hydroxylated monoclinic HfO2(-111) surface (2.3 terminal OH/nm², 2.3 bridging OH/nm²), C atom (in C4H13HfN2; bonded to 3 H and N; one of 4 alike) of the adsorbed product of the step O-Hf(NMe2)3* → O-HfH(NMe2)2* + MeN=CH2 (earlier: Hf(NMe2)4 binds at O-H and loses NMe2 as HNMe2), surface coverage 0.76 nm⁻² | HSE06 ΔSCF on r2SCAN+rVV10 geometries (remark: not checked against measurements; the product may have lower forms) | core-level C 1s binding-energy shift (relative to C bonded to 3 H and N in gaseous Hf(NMe2)4, a mean over 8 such atoms) -0.26 eV
α-cristobalite SiO2(101) with 4.9 single silanols per nm², C atom (in C8H12Ir; bonded to H, 2 C and Ir; one of 4 alike) of the adsorbed product of the step O-H* + Ir(EtCp)(cod) → O-Ir(cod)* + EtCpH (cod = 1,5-cyclooctadiene), coverage 0.61 per nm² | PBEsol ΔSCF on r2SCAN+rVV10 geometries (remark: not checked against measurements; the product may have lower forms) | core-level C 1s binding-energy shift (relative to C bonded to H, 2 C and Ir in gaseous Ir(EtCp)(cod), C-C 1.42 to 1.44 Å, C-Ir 2.28 Å) -0.03 eV